Calculations on the (110) surface of NaAlTe2 (I4/mcm) with r2SCAN+rVV10 yield an E_surf of 0.26 J/m².